Computed values

[MACE-MPA-0 (machine-learned potential)] Sn2SiN4 [Fd-3m]: minimum optical phonon frequency ω_min at the Γ point (imaginary modes negative) = 90.01 cm⁻¹
[MACE-MPA-0 (machine-learned potential)] SnPbS2 [P4/mmm, no. 123], +3% shear strain between [110] and [001]: minimum optical phonon frequency ω_min at the Γ point (imaginary modes negative) = -104.3 cm⁻¹
[PBEsol] Sn3SSe2 [Immm, no. 71]: minimum optical phonon frequency ω_min at the Γ point (imaginary modes negative) = -55.64 cm⁻¹
[PET-MAD-S 1.6 (machine-learned potential)] ZrPN3 [Amm2, no. 38]: minimum optical phonon frequency ω_min at the Γ point (imaginary modes negative) = 47.08 cm⁻¹
[PBEsol] ScBi2GaO6 [R-3, no. 148], on the lattice of ScBi2AlO6: minimum optical phonon frequency ω_min at the Γ point (imaginary modes negative) = 92.91 cm⁻¹, average electronic part of the relative permittivity = 6.674, mean long-wavelength refractive index = 2.583, birefringence Δn (ne − no) = -0.136
[SevenNet-l3i5 (machine-learned potential)] LaBiAl2O6 [Fm-3m, no. 225]: minimum optical phonon frequency ω_min at the Γ point (imaginary modes negative) = -197.6 cm⁻¹
[PET-OMat-S (machine-learned potential)] Cu6S5Te [P3m1, no. 156]: minimum optical phonon frequency ω_min at the Γ point (imaginary modes negative) = 23.83 cm⁻¹
[PET-MAD-S 1.6 (machine-learned potential)] Mg2Hg3STe4 [Cm, no. 8]: minimum optical phonon frequency ω_min at the Γ point (imaginary modes negative) = 20.78 cm⁻¹
[PET-OMAD-S (machine-learned potential)] NbMo [Cmmm, no. 65], +0.75% shear strain between [010] and [100]: minimum optical phonon frequency ω_min at the Γ point (imaginary modes negative) = 176.2 cm⁻¹
[PET-OMat-S+D3(BJ) (machine-learned potential)] chalcopyrite cadmium silicon arsenide, +1.5% biaxial strain in the (001) plane: minimum optical phonon frequency ω_min at the Γ point (imaginary modes negative) = 40.66 cm⁻¹
[LDA] KCuTiN2 [P-4m2, no. 115], -0.5% biaxial strain in the (001) plane: minimum optical phonon frequency ω_min at the Γ point (imaginary modes negative) = 102.3 cm⁻¹
[PET-OMAD-S (machine-learned potential)] Zn4SSeTe2 [R3m, no. 160]: minimum optical phonon frequency ω_min at the Γ point (imaginary modes negative) = 36.22 cm⁻¹
[PBE] titanium monosilicide (TiSi) [Cmmm, no. 65], +3% biaxial strain in the (001) plane, other dimensions held: minimum optical phonon frequency ω_min at the Γ point (imaginary modes negative) = 107.6 cm⁻¹
[PET-OMat-S (machine-learned potential)] YbC6 [P63/mmc, no. 194]: minimum optical phonon frequency ω_min at the Γ point (imaginary modes negative) = 57.14 cm⁻¹
[rev-vdW-DF2] PdSeS [P21/c]: minimum optical phonon frequency ω_min at the Γ point (imaginary modes negative) = 41.73 cm⁻¹
[SevenNet-l3i5+D3(BJ) (machine-learned potential)] wurtzite CdS [P63mc], +1% biaxial strain in the (10-10) plane: minimum optical phonon frequency ω_min at the Γ point (imaginary modes negative) = 34.43 cm⁻¹
[MACE-MPA-0 (machine-learned potential)] Al4NAsSb2 [R3m, no. 160]: minimum optical phonon frequency ω_min at the Γ point (imaginary modes negative) = 45.23 cm⁻¹
[PBEsol] Cr3InN [Pm-3m, no. 221]: minimum optical phonon frequency ω_min at the Γ point (imaginary modes negative) = 104.6 cm⁻¹
[PBEsol] AgAu3O2 [R-3m], -1.5% biaxial strain in the (0001) plane: minimum optical phonon frequency ω_min at the Γ point (imaginary modes negative) = 65.73 cm⁻¹
[PBE+D3] CsRbH2 [R-3m, no. 166]: minimum optical phonon frequency ω_min at the Γ point (imaginary modes negative) = 41.28 cm⁻¹
[PBE+D3(BJ)] MgSnO2 [I4mm, no. 107]: minimum optical phonon frequency ω_min at the Γ point (imaginary modes negative) = 205.9 cm⁻¹, average electronic part of the relative permittivity = 4.265, mean long-wavelength refractive index = 2.065, birefringence Δn (ne − no) = -0.012
[r2SCAN] LaBi2O4Cl [P4/mmm, no. 123], +1.5% shear strain between [110] and [001]: minimum optical phonon frequency ω_min at the Γ point (imaginary modes negative) = 51.79 cm⁻¹
[PET-OMat-S (machine-learned potential)] NiCuAl [P3m1, no. 156]: minimum optical phonon frequency ω_min at the Γ point (imaginary modes negative) = 109.0 cm⁻¹
[PBEsol] GeBi2S2Te2, atomically thin sheet, +0.8% uniaxial strain in its plane, at right angles to a shortest lattice vector: minimum optical phonon frequency ω_min at the Γ point (imaginary modes negative) = 36.90 cm⁻¹